Simulation summary

Task: estimate the r2SCAN+rVV10 with HSE06 band edges result for InOBr on antimonene (remark: this method failed a lab check: barrier for holes).
Answer: valence band discontinuity ΔEv (positive if higher in antimonene) 2.98 eV

Task: estimate the r2SCAN+rVV10 with HSE06 band edges result for cubic PtAl(111) deposited on cubic Rb2PbCl6(111) (remark: this method failed a lab check: a barrier's change between two metals on one substrate).
Answer: barrier height ΦBn -0.384 eV and barrier height ΦBp 2.66 eV